- Cd-Te bond breaking by HBr(aq) in CdTe modeled as a Cd(OH)(H$_2$O)$_2$-TeH cluster, route starting with metal binding of the new group, in 1 M pre-associated etchant with 3 extra explicit solvent waters: ωB97M-V/SMD//B3LYP-D4 (remark: this method missed its lab check; a structure keeps a stray imaginary mode; includes the metal's uptake of water; the metal may hold too few waters) Gibbs energy of the reactant complex relative to the separated reactants (25 °C) -74.6 kJ/mol, Gibbs energy of the first transition state relative to the separated reactants (Cd-Br forms, 25 °C) -61.6 kJ/mol, Gibbs energy of the intermediate relative to the separated reactants (with the bond whole and a new group other than water on the metal, 25 °C) -91.4 kJ/mol, Gibbs energy of the second transition state relative to the separated reactants (Cd-O forms and Cd-Te breaks, 25 °C) -42.6 kJ/mol, Gibbs energy of the product complex relative to the separated reactants (25 °C) -51.2 kJ/mol
- m-ZrO$_2$(001), clean surface, etch step *OH + *OH → *O + H2O(g) (H2O forming from OH and a neighbouring OH; once the site has reacted with 2 HBr), simulation cell with a 1.07 nm² cross-section parallel to the surface: ωB97M-V//r²SCAN+rVV10 (remark: not checked against measurements; the initial surface may have a lower form; the surface is metastable, as it has a lower form) reaction energy (to the separated products) 1.47 eV
- hydroxylated h-La$_2$O$_3$(0001) with 10.0 OH nm⁻², C atom (bonded to O and 2 C, and to O of the surface) of intact adsorbed hexafluoroacetylacetone (enol), surface concentration Γ = 0.83 nm⁻²: r²SCAN ΔSCF on r²SCAN+rVV10 geometries (remark: not checked against measurements; one of several forms of this termination; the surface is metastable, as it has a lower form; a bond of the surface opens; a little less sure, as it converged slowly) core-level C 1s binding-energy shift (relative to C bonded to O and 2 C in gaseous Hhfac, 1.23, 1.43 and 1.54 Å from its heavy neighbours) -2.45 eV, final-state (screening) part of the C 1s shift (relative to C bonded to O and 2 C in gaseous Hhfac, 1.23, 1.43 and 1.54 Å from its heavy neighbours) -1.07 eV
- diamond (carbon), pair made of substitutional O and substitutional Mg (O$_\text{C}$–Mg$_\text{C}$), charge +1, spin 3/2, about Cs symmetry, nucleus: C with 3 C at 1.47 to 1.51 Å and 1 Mg at 1.87 Å, 3.27 Å from the atom with the most spin, mean of 2 alike: r²SCAN on HSE06 geometries (remark: the ground state is unsure; in a test radical the isotropic part was over 25% off the all-electron value) isotropic ¹³C hyperfine coupling a 28.7 MHz, axial ¹³C hyperfine coupling b (A∥ = a + 2b) 18.5 MHz